Simulation summary

Compound	System	Functional	Remark	sum of the lowest formation energy and the long-range migration barrier, charge +1 [eV]
H interstitial in amorphous In-Sn-Zn-O (In:Sn:Zn = 4:1:1)	150-atom cell, configuration 6, Fermi energy at the conduction band edge, ½H₂ reference	r²SCAN	a learned potential made the glass; the activation energy is too high, to judge by measurements on In-Ga-Zn oxides	-0.27
low-density amorphous InGaZnO₄ (mass density 4.75 g/cm³) containing an H_i defect	168-atom cell, configuration 2, Fermi energy at the conduction band edge, ½H₂ reference	HSE	a learned potential made the glass; the activation energy is too high, to judge by measurements	0.66
hydrogen interstitial defect in a-In-Mg-O, In/Mg = 5/1	145-atom cell, configuration 5, Fermi energy at the conduction band edge, ½H₂ reference	DD-PBE0	a learned potential made the glass; the activation energy is too high, to judge by measurements on In-Ga-Zn oxides	-0.15